Simulation summary

amorphous BMgZrOx (B:Mg:Zr = 70:22:8) by r²SCAN with HSE06's shift (remark: a learned potential made the glass) → calculated Tauc gap 6.21 eV, refractive index at 633 nm 1.599
amorphous Si-Al-Zr-O-N (cation ratio Si:Al:Zr = 58:28:14, N/(N+O) = 0.07) by r²SCAN+rVV10 (remark: a learned potential made the glass) → mass per unit volume 2.906 g/cm^3, Young's modulus 86.3 GPa, ⟨CN_cation⟩ 4.31, bond length averaged over all bonds 1.770 Å, energy of formation ΔE_f -2.93 eV/atom
amorphous Al-Si-La-O-N (cation ratio Al:Si:La = 50:35:15, N/(N+O) = 0.35) by a learned potential → density (d) 3.593 g/cm^3, number of atoms per unit volume 79.54 atoms/nm³, ⟨CN_cation⟩ 4.59
amorphous Si-Ba-O-N (cation ratio Si:Ba = 79:21, N/(N+O) = 0.64) by r²SCAN+rVV10 (remark: a learned potential made the glass) → mass per unit volume 3.530 g/cm^3, Young's modulus 107 GPa, ⟨CN_cation⟩ 4.74, bond length averaged over all bonds 2.119 Å, energy of formation ΔE_f -1.80 eV/atom
amorphous silicon strontium aluminum boron oxide (Sr/(Si+Sr+Al+B) = 0.14, Al/(Si+Sr+Al+B) = 0.05, B/(Si+Sr+Al+B) = 0.05) by r²SCAN+rVV10 (remark: a learned potential made the glass) → mass per unit volume 2.648 g/cm^3, Young's modulus 59.5 GPa, ⟨CN_cation⟩ 4.28, bond length averaged over all bonds 1.826 Å, energy of formation ΔE_f -3.01 eV/atom
amorphous SiTaZrTiOx (Si:Ta:Zr:Ti = 27:27:24:22) by r²SCAN with HSE06's shift (remark: a learned potential made the glass) → calculated Tauc gap 4.48 eV, refractive index at 633 nm 1.984
amorphous Ag–Si–Te (20 at.% Ag, 22 at.% Si and 58 at.% Te) by r²SCAN with HSE06's shift (remark: a learned potential made the glass) → refractive index at 1550 nm 4.099
amorphous Ge27Sb24Se49 by r²SCAN with HSE06's shift (remark: a learned potential made the glass) → refractive index at 1550 nm 3.835
amorphous Ga–Ge–Te–Se (12 at.% Ga, 20 at.% Ge, 20.4 at.% Te and 47.6 at.% Se) by r²SCAN+D3 (remark: a learned potential made the glass) → calculated band gap excluding tail states 1.37 eV
amorphous ZrTaHfOx (Zr:Ta:Hf = 59:27:14) by r²SCAN+rVV10 (remark: a learned potential made the glass) → mass per unit volume 6.872 g/cm^3, Young's modulus 133 GPa, ⟨CN_cation⟩ 6.40, bond length averaged over all bonds 2.096 Å, energy of formation ΔE_f -3.49 eV/atom
amorphous gallium zirconium oxide (Zr/(Ga+Zr) = 0.17) by DFT-r2SCAN (remark: a learned potential made the glass) → zero-frequency dielectric constant 13.8
amorphous As–Se (18 at.% As and 82 at.% Se) by r²SCAN with HSE06's shift (remark: a learned potential made the glass) → refractive index at 1550 nm 2.731
amorphous Ge–As–Se–S (24 at.% Ge, 23 at.% As, 25 at.% Se and 28 at.% S) by r²SCAN with HSE06's shift (remark: a learned potential made the glass) → refractive index at 1550 nm 2.599
amorphous Si94B6 oxynitride with 16% N by r²SCAN with HSE06's shift (remark: a learned potential made the glass) → calculated Tauc gap 6.06 eV, refractive index at 633 nm 1.551
amorphous Si84Ba6Al5B5 oxynitride with 22% N by DFT-r2SCAN (remark: a learned potential made the glass) → zero-frequency dielectric constant 5.68
amorphous SiAlOx (Si:Al = 55:45) by a learned potential → density (d) 2.427 g/cm^3, number of atoms per unit volume 72.44 atoms/nm³, ⟨CN_cation⟩ 4.113